DFT results

| Crystal | System | Method | Remark | Result |
|---|---|---|---|---|
| an O vacancy near the interface of orthorhombic Hf0.5Zr0.5O2(100) on amorphous Al2O3 | 1.9 Å into the amorphous Al2O3 from interface 2, at a site bonded to 3 Al, Fermi level at the VBM of orthorhombic Hf0.5Zr0.5O2, against O2 molecules | r2SCAN | one site in one model; a lower structure may be missing; not checked against measurements | formation energy (charge +2) 0.58 eV |
| amorphous In-Ga-Zn oxide (In:Ga:Zn = 10:1:1) | O atom (bonded to 4 In; 3.82 Å from the defect) at an O vacancy (charge 0; the missing O was bonded to 4 In; nearest metals In at 1.8 Å, In at 2.0 Å, In at 2.4 Å, In at 2.7 Å and In at 3.9 Å) | HSE06 on r2SCAN geometries | such values missed their lab check; a learned potential made the glass | quadrupole coupling C_Q of ¹⁷O 1.22 MHz |
| GaN(0001) surface with OH on three out of every four top Ga atoms and H₂O on the fourth | reaction O-H* + Si2Cl6 → O-Si(SiCl3)Cl2* + HCl (first ligand exchange; SiCl3 = trichlorosilyl), cell cross-section 1.05 nm² parallel to the surface | r2SCAN+rVV10 | the polar slab has an unscreened field | zero-point correction to the transition-state energy (relative to the separated reactants) 0.01 eV; zero-point correction to the reaction energy (from the separated reactants to the separated products) -0.13 eV |
| bare (0001) surface of β-Si₃N₄ in a reconstructed form | one impact of a neutral 25 eV Ne atom, normal impact, in-plane distance from the aim point 1.78 Å for N (depth 0.8 Å) and 0.46 Å for Si (depth 1.9 Å), sample at 0 K, depths referenced to the topmost host atom, negative outward | r2SCAN molecular dynamics | one trajectory, not a mean | distance from the projectile to its nearest atom (at 0.8 fs) 2.90 Å; distance from the projectile to its nearest atom (at 5 fs) 2.43 Å; distance from the projectile to its nearest atom (at 9.3 fs) 2.06 Å; distance from the projectile to its nearest atom (at 13.6 fs) 1.56 Å; distance from the projectile to its nearest atom (at 18.3 fs) 1.23 Å; distance from the projectile to its nearest atom (at 20.5 fs) 1.31 Å |